Computed values

ZnNi$_{2}$Co (P4mm, tetragonal) / PBEsol+SOC / DOS within ~0.2 eV of E$_{F}$ 0.898 states/eV per atom / max. atomic spin moment m$_{s}$ 1.455 Bohr magnetons / largest single-atom μ$_{orb}$ (magnitude) 0.068 Bohr magnetons
AuRuTi$_{4}$ (P4/mmm, tetragonal) / SCAN / DOS within ~0.2 eV of E$_{F}$ 0.532 states/eV per atom
SnNbZrS$_{6}$ (P3m1, trigonal) / HSE06 hybrid DFT / DOS within ~0.2 eV of E$_{F}$ 0.181 states/eV per atom
Ru$_{2}$LaSrGe$_{2}$ (P4mm, tetragonal) / optB88-vdW / DOS within ~0.2 eV of E$_{F}$ 0.735 states/eV per atom
niobium disulphide (NbS$_{2}$) (R$\bar{3}$m, rhombohedral), ε_[1$\bar{1}$00] = +4.5%, uniaxial / rVV10 / DOS within ~0.2 eV of E$_{F}$ 0.685 states/eV per atom / average electron speed at the Fermi level 3.931 10⁵ m/s / strain energy E$_{s}$ 15.46 meV per atom / uniaxial stress σ (positive in tension) 5.368 GPa
InZr$_{2}$B (R$\bar{3}$m, rhombohedral) / PBEsol+SOC / DOS within ~0.2 eV of E$_{F}$ 0.599 states/eV per atom / average electron speed at the Fermi level 4.046 10⁵ m/s
NdLuO$_{2}$ (R$\bar{3}$m, rhombohedral), same cell size and shape as GdNdO$_{2}$ / rMS-RPBEl / DOS within ~0.2 eV of E$_{F}$ 0.619 states/eV per atom / average electron speed at the Fermi level 2.769 10⁵ m/s / spin polarisation in the vicinity of the Fermi level 53.96 % / max. atomic spin moment m$_{s}$ 3.195 Bohr magnetons
BiIn$_{5}$Cu$_{2}$Ni$_{2}$ (P3m1, trigonal) / r2SCAN+rVV10 / DOS within ~0.2 eV of E$_{F}$ 0.346 states/eV per atom
Zr$_{3}$Hf$_{2}$N$_{4}$ (P$\bar{3}$m1, trigonal), +3% equibiaxial strain in (0001) / r2SCAN-L (remark: doubtful: the average over energy may be far from the value at the Fermi level itself, and can even change the other way) / DOS within ~0.2 eV of E$_{F}$ 0.472 states/eV per atom
Pt$_{7}$Co$_{2}$ (P$\bar{3}$1m, trigonal) / r2SCAN+SOC / DOS within ~0.2 eV of E$_{F}$ 0.825 states/eV per atom / max. atomic spin moment m$_{s}$ 2.212 Bohr magnetons / largest single-atom μ$_{orb}$ (magnitude) 0.107 Bohr magnetons
PbTiScN (P$\bar{3}$m1, trigonal), same cell size and shape as ScTiSnN / DFT (PBEsol) / DOS within ~0.2 eV of E$_{F}$ 0.440 states/eV per atom / polycrystalline shear modulus in the Voigt-Reuss-Hill approximation 84.82 GPa / Hill-averaged Young's modulus 213.4 GPa / elastic modulus C$_{11}$ 276.7 GPa / elastic modulus C$_{12}$ 103.5 GPa / elastic modulus C$_{13}$ 75.64 GPa
beta-MoB (Cmcm), -0.5% biaxial strain in the (100) plane / HSE06 hybrid DFT / DOS within ~0.2 eV of E$_{F}$ 0.340 states/eV per atom / average electron speed at the Fermi level 7.332 10⁵ m/s / strain energy E$_{s}$ 1.109 meV per atom / mean biaxial stress (tension positive) -3.413 GPa
SrCa3Ir2Ag2N2 (Fmmm) / HSE12s / DOS within ~0.2 eV of E$_{F}$ 0.384 states/eV per atom / polycrystalline shear modulus in the Voigt-Reuss-Hill approximation 43.89 GPa / Hill-averaged Young's modulus 111.4 GPa / Poisson's ratio from the Hill-averaged bulk and shear moduli 0.269 / v$_{L}$ (polycrystal) 4.503 km/s / v$_{t}$ (polycrystal) 2.530 km/s
AlNiBa$_{2}$ (R3m, rhombohedral), same cell size and shape as Ba$_{2}$PtAl / r2SCAN+rVV10 / DOS within ~0.2 eV of E$_{F}$ 1.113 states/eV per atom / average electron speed at the Fermi level 2.661 10⁵ m/s
AuFeY$_{2}$ (P4/mmm, tetragonal), -1.5% equibiaxial strain in (001) / LDA+SOC (remark: doubtful) / DOS within ~0.2 eV of E$_{F}$ 0.651 states/eV per atom / max. atomic spin moment m$_{s}$ 0.001 Bohr magnetons
Co$_{3}$Fe$_{4}$ (I4/mmm, tetragonal), external pressure of 4 GPa / DFT (PBEsol) / DOS within ~0.2 eV of E$_{F}$ 0.768 states/eV per atom / spin polarisation in the vicinity of the Fermi level -60.70 % / max. atomic spin moment m$_{s}$ 2.666 Bohr magnetons
RuCoCaGe$_{2}$ (I$\bar{4}$m2, tetragonal), ε_[001] = +2.4%, uniaxial / DFT (PBEsol) / DOS within ~0.2 eV of E$_{F}$ 0.633 states/eV per atom / strain energy E$_{s}$ 3.345 meV per atom / uniaxial stress σ (positive in tension) 2.635 GPa
YGe$_{2}$ (I4$_{1}$/amd, tetragonal), +2% (001) biaxial strain, out-of-plane dimension fixed / SCAN+rVV10 / DOS within ~0.2 eV of E$_{F}$ 0.339 states/eV per atom
VHfSeTe$_{3}$ (Pm, monoclinic) / optB86b-vdW / DOS within ~0.2 eV of E$_{F}$ 0.502 states/eV per atom / spin polarisation in the vicinity of the Fermi level 62.76 % / max. atomic spin moment m$_{s}$ 1.425 Bohr magnetons
MoRu3Ni2 (Amm2), -1% uniaxial strain along [100] / r2SCAN+rVV10 / DOS within ~0.2 eV of E$_{F}$ 0.982 states/eV per atom / strain energy E$_{s}$ 1.776 meV per atom / uniaxial stress σ (positive in tension) -4.345 GPa
TiTaNiCu2 (P4/nmm), -1.2% biaxial strain in the (110) plane / DFT (PBEsol) / DOS within ~0.2 eV of E$_{F}$ 0.532 states/eV per atom / strain energy E$_{s}$ 4.770 meV per atom / mean biaxial stress (tension positive) -4.405 GPa
monoclinic scandium titanium carbide (Sc<sub>2</sub>TiC<sub>2</sub>) (C2/m, monoclinic), on the lattice of Sc2MnC2 / r2SCAN meta-GGA / DOS within ~0.2 eV of E$_{F}$ 0.564 states/eV per atom
Pd$_{4}$Pt$_{2}$ZrHf (P4/mmm, tetragonal), +1.6% equibiaxial strain in (110) / AM05 (remark: doubtful: the average over energy may be far from the value at the Fermi level itself, and can even change the other way) / DOS within ~0.2 eV of E$_{F}$ 0.295 states/eV per atom
ZnSnPb$_{2}$Te$_{4}$ (P4/mmm, tetragonal), external pressure of 8 GPa / r2SCAN meta-GGA / DOS within ~0.2 eV of E$_{F}$ 0.179 states/eV per atom
HfTi4N5 (I4/mmm), +2.25% uniaxial strain along [110], other dimensions held / HSE06 hybrid DFT / DOS within ~0.2 eV of E$_{F}$ 0.344 states/eV per atom / strain energy E$_{s}$ 8.690 meV per atom / uniaxial stress σ (positive in tension) 11.76 GPa
Ni$_{4}$Nb$_{3}$ (I4/mmm, tetragonal), +1.5% (110) biaxial strain, out-of-plane dimension fixed / r2SCAN meta-GGA / DOS within ~0.2 eV of E$_{F}$ 0.611 states/eV per atom / strain energy E$_{s}$ 8.422 meV per atom / mean biaxial stress (tension positive) 6.832 GPa
SnSiAs$_{2}$ (I$\bar{4}$2d, tetragonal) / SCAN / DOS within ~0.2 eV of E$_{F}$ 0.113 states/eV per atom
NbRbCsCl$_{4}$Br$_{2}$ (I$\bar{4}$m2, tetragonal), ε_[001] = +1.5%, uniaxial / DFT (PBEsol) / DOS within ~0.2 eV of E$_{F}$ 1.117 states/eV per atom / strain energy E$_{s}$ 0.235 meV per atom / uniaxial stress σ (positive in tension) 0.201 GPa
Ta6FeBi2 (P-62m) / r2SCAN-L / DOS within ~0.2 eV of E$_{F}$ 0.681 states/eV per atom
Ag2CuInS4 (I-42m), +1.6% biaxial strain in the (001) plane / r2SCAN meta-GGA (remark: doubtful: the average over energy may be far from the value at the Fermi level itself, and can even change the other way) / DOS within ~0.2 eV of E$_{F}$ 0.712 states/eV per atom
L21-AlNi$_{2}$Ti / DFT-LDA / DOS within ~0.2 eV of E$_{F}$ 0.840 states/eV per atom / average electron speed at the Fermi level 3.093 10⁵ m/s
Pt$_{2}$NbSe$_{4}$Te$_{2}$ (Cm, monoclinic), ε_[010] = -0.5%, uniaxial / rev-vdW-DF2 / DOS within ~0.2 eV of E$_{F}$ 0.473 states/eV per atom / strain energy E$_{s}$ 0.142 meV per atom / uniaxial stress σ (positive in tension) -0.433 GPa